First-principles data

When the gas-phase EI fragmentation pathway GeS<sub>2</sub> + e⁻ → GeS + S⁺ + 2e⁻ is calculated with PBE0-D3(BJ)//ωB97X-D3(BJ) (remark: not checked against measurements), the thermochemical reaction threshold ΔE(0 K) is 13.20 eV.

We ran ωB97M-V//ωB97X-D3(BJ) on the gas-phase ion-pair formation e⁻ + ZrF4(thf) → ZrF4⁻ + THF⁺ + e⁻ (thf: tetrahydrofuran) (remark: not checked against measurements) and found that its thermochemical reaction threshold ΔE(0 K) is 9.67 eV.